Simulation summary

H2O* → OH* + H* on Ru(10-15) with 2.4 Me-amd per nm², 1.69 nm² cell, Me-amd: N,N'-dimethylacetamidinate / harmonic transition-state theory on optB88-vdW//rev-vdW-DF2 (remark: the same calculation in rev-vdW-DF2 missed its lab check on clean surfaces' barriers; any barrier to entering the layer is left out) / log10 of the reactive sticking coefficient at 300 °C, neglecting site blocking by the layer -2.2
breakdown of Mo(PF3)6 already adsorbed on molybdenum (110) into Mo(PF3)5* and PF3* / harmonic transition-state theory on rev-vdW-DF2 (remark: this method missed its lab check on barriers; only an estimate, as no saddle converged; a reactant or product has no intact minimum; further bonds break past the saddle) / log10 of the reactive sticking coefficient at 300 °C -10.7
Ir(CH2CHCH2)3* → Ir(CH2CHCH2)2(CH2CHCH)* + H* on Ir(111) already carrying 5.0 × 10¹⁴ O adatoms/cm², 1.61 nm² surface supercell / harmonic transition-state theory on RPBE//rev-vdW-DF2 (remark: the barrier may be far too high, as the top wasn't joined to the reactant; the barrier may be too low, as DFT didn't follow the whole path; any barrier to entering the layer is left out; no saddle, as the path falls straight to the products; may be too fast, as any rise to the separated fragments isn't counted) / log10 of the reactive sticking coefficient at 300 °C, neglecting site blocking by the layer -17.1